Calculated properties

With r2SCAN+U, we obtain for Y2Mn2O5 (Pnnm) a mass density of 4.95 g/cm^3 and an E_compound − E_competing phases of 32 meV/atom.